Calculated properties

PBEsol predicts that the band of the wag of H bonded to Ge and Si (mixed with the torsion of GeH2 bonded to Ge; one mode per cell) at the reacting site after the step Ge2H6(g) → Ge2H5* + H* (at neighbouring atoms of two dimers in one row (bare Si and bare Si)) on clean Si(001)-2×1 (2.4 nm² cell) (remark: the product may have lower forms) has a harmonic vibrational frequency of 718 cm^-1.